{"compound": "copper at a Σ7 (321)[-111] symmetrical tilt grain boundary in face-centered cubic aluminum", "system": "areal solute density 0.84 atoms/nm²", "method": "PBEsol", "remark": "the same calculation in r2SCAN missed its lab check", "strongest-binding-site segregation energy, relative to the most stable site in bulk Al (negative if bound) [eV]": -0.43}